hexagonal La₂O₃, diffusion of O-site N via O vacancies, 1+ charge state / CCSD(T) embedded in RPA+ (remark: this method missed its lab check) / diffusion barrier in the (0 0 1) plane 0.82 eV
rhombohedral AlLaO₃, interstitial vanadium diffusion, 2+ charge state, unpaired electrons: 3 / DFT (r2SCAN) / E_mig along [1 2 1̄] 0.85 eV / migration barrier ΔEm in all three dimensions (upper limit) 0.93 eV
ZnSe, Asᵢ migration, 1+ charge state / RPA+ on HSE06's orbitals (remark: this method missed its lab check) / activation energy for 3D migration 0.72 eV
brannerite-type V₂ZnO₆, Zn vacancy (Va_Zn) diffusion, ion charge: 2, path: the easiest / r2SCAN on a learned potential's paths / activation energy for migration 0.70 eV
C, B migration by the vacancy mechanism, diamond-cubic, on C's site, paired with a vacancy of C, charge -2, unpaired electrons: 1 / RPA+ on HSE06's orbitals (remark: In earlier runs, with the minimum in another orientation, r2SCAN's value in the smaller cell differed from the larger cell's by 0.24 eV; The program warned of lost_moment; this method missed its lab check) / activation energy for 3D migration 3.57 eV
rhombohedral YOF, diffusion of Y-site Si via Y vacancies, 2- charge state / DFT (r2SCAN) (remark: this method missed its lab check) / diffusion barrier in the (0 0 1) plane 3.00 eV
fluorite-type CaF₂, Asᵢ migration, 1- charge state / DFT (r2SCAN) / migration energy in the (1 1 1) plane 0.17 eV / migration barrier ΔEm in all three dimensions (upper limit) 0.40 eV
β-Ga₂O₃, Siᵢ migration, 4+ charge state / hybrid DFT (HSE06) (remark: In r2SCAN a form with the displaced host atom further from the guest, or the host further rearranged, lies up to 0.2 eV below the lowest compact form) / E_mig along [0 0 1] 1.27 eV
BaS, S migration by the vacancy mechanism, rock-salt, charge +2 / hybrid DFT (HSE06) (remark: not checked against measurements) / migration energy for a single jump over the shortest distance (4.54 Å) 1.48 eV
ZnS, Mo migration by the interstitial mechanism, zinc-blende, charge +3, unpaired electrons: 3 / RPA+ on r2SCAN's orbitals (remark: this method missed its lab check) / activation energy for 3D migration 1.52 eV
TiO2 (space group I41/amd), B migration by the interstitial mechanism, anatase, charge +3 / DFT (r2SCAN) / migration barrier for 3D diffusion 1.16 eV
Si, V migration by the interstitial mechanism, diamond-cubic, charge 0, unpaired electrons: 1 / CCSD(T) embedded in RPA+ (remark: If the spin changes on the way, to 5 unpaired electrons, the barrier in r2SCAN could be as low as 1.18 eV; In HSE06 the form with 5 unpaired electrons is 0.09 eV lower, and its own barrier is 1.00 eV; If the spin changes on the way, to 3 unpaired electrons, the barrier in r2SCAN could be as low as 1.38 eV; If the spin changes on the way, to 3 unpaired electrons, the barrier in HSE06 could be as low as 1.12 eV; The program warned of embedding_open_shell_cut and embedding_orbital_count_uncertain) / activation energy for 3D migration 1.90 eV
rutile GeO₂, Fᵢ migration, 1+ charge state / RPA+ on HSE06's orbitals (remark: this method missed its lab check) / migration energy Em parallel to [1 1̄ 0] 1.77 eV
rhombohedral BaTiO3 (space group R3m), Ba migration by the vacancy mechanism, charge: 2, path: the easiest / HSE06 on a learned potential's paths / activation energy for migration 4.08 eV
Pt, diffusion of Pt-site Cu via Pt vacancies / DFT (r2SCAN) / migration barrier for 3D diffusion 1.24 eV / highest TS energy among impurity hops 0.75 eV / activation energy of the diffusion coefficient 1.86 eV / vacancy formation energy (VFE) 0.58 eV / E_bind of the vacancy-impurity complex (attractive if > 0) -0.03 eV [measured: Pt (Fm-3m): activation energy of diffusion 55.7 kcal/mol, or 2.42 eV (for Cu)]
Ru₃TiO₈ (space group Immm, no. 71), O vacancy (v_O) diffusion, path: the easiest / r2SCAN on a learned potential's paths / activation energy for migration 1.74 eV
zinc-blende BN, Znᵢ migration, neutral charge state / DFT (r2SCAN) (remark: At the highest saddle the closed shell isn't the lowest electronic state; this method missed its lab check) / activation energy for 3D migration 4.33 eV
ordered Cd₀.₇₅Zn₀.₂₅Te (space group P4̄3m, no. 215), Teᵢ migration, path: the easiest / HSE06 on a learned potential's paths / activation energy for migration 0.30 eV
GaP, Caᵢ migration, 2+ charge state / hybrid DFT (HSE06) / activation energy for 3D migration 1.60 eV
BaDyCuTe3 (space group Cmcm), Cu migration by the vacancy mechanism, charge: 1, path: the easiest / r2SCAN+rVV10 on a learned potential's paths / activation energy for migration 1.37 eV
CdTe, Geᵢ migration, 2+ charge state / RPA+ on r2SCAN's orbitals (remark: this method missed its lab check) / activation energy for 3D migration 0.92 eV
NbScO₄ (space group C2/m, no. 12), Sc vacancy (v_Sc) diffusion, ion charge: 3, path: the easiest / HSE06 on a learned potential's paths / activation energy for migration 1.83 eV
Al2O3, N migration by the interstitial mechanism, corundum, charge -3 / RPA+ on HSE06's orbitals (remark: this method missed its lab check) / activation energy for 3D migration 2.51 eV
cubic Ti₃Zn₂O₈, O vacancy (v_O) diffusion, ion charge: -2, path: the easiest / r2SCAN on a learned potential's paths / activation energy for migration 0.90 eV
bixbyite Y₂O₃, Liᵢ migration, 1+ charge state / hybrid DFT (HSE06) / migration barrier for 3D diffusion 0.87 eV
HfO2, Ti migration by the interstitial mechanism, polar orthorhombic, charge +2, unpaired electrons: 2 / RPA+ on r2SCAN's orbitals (remark: r2SCAN's barrier changed by +0.40 eV from the smaller supercell to the larger, so it may not be converged in the cell's size; If the spin changes on the way, to 0 unpaired electrons, the barrier in r2SCAN could be as low as 2.57 eV; this method missed its lab check) / migration energy Em parallel to [0 0 1] 2.78 eV
zircon-type ZrSiO₄, Cuᵢ migration, 2+ charge state, unpaired electrons: 1 / RPA+ on HSE06's orbitals (remark: this method missed its lab check) / migration energy Em parallel to [0 0 1] 0.31 eV
MgO, Liᵢ migration, 1+ charge state / hybrid DFT (HSE06) (remark: this method missed its lab check) / activation energy for 3D migration 1.42 eV
ZnTe, Hfᵢ migration, 1+ charge state, unpaired electrons: 3 / hybrid DFT (HSE06) (remark: The search reached its limit of time before it had tried every likely hop, so a lower path is likelier than usual; If the spin changes on the way, to 1 unpaired electrons, the barrier in r2SCAN could be as low as 0.99 eV; this method missed its lab check) / activation energy for 3D migration 1.76 eV
4H-SiC, Oᵢ migration, 2- charge state / RPA+ on r2SCAN's orbitals (remark: r2SCAN's gap at that k-point is only 0.30 eV in one structure, and the RPA is unsure at small gaps; r2SCAN's own value at that k-point differs by 0.73 eV from that with the cell's usual sampling, so the defect's levels disperse or its state differs; this method missed its lab check) / diffusion barrier in the (0 0 1) plane 3.15 eV
Mo, diffusion of Mo-site Zn via Mo vacancies / DFT (r2SCAN) / migration barrier for 3D diffusion 1.58 eV / highest TS energy among impurity hops 0.50 eV / activation energy of the diffusion coefficient 4.43 eV / vacancy formation energy (VFE) 3.07 eV / E_bind of the vacancy-impurity complex (attractive if > 0) 0.22 eV
CuAsF₇ (space group Imma, no. 74), Cu vacancy (v_Cu) diffusion, ion charge: 2, path: the easiest / HSE06 on a learned potential's paths / activation energy for migration 1.34 eV